Calculated properties

Compound & Space group & Functional & Electrical resistivity at 300 K [micro-ohm cm] \\
\hline
Zr$_{2}$Be$_{3}$Si & P$\bar{6}$m2 & DFT (PBEsol) & 23 \\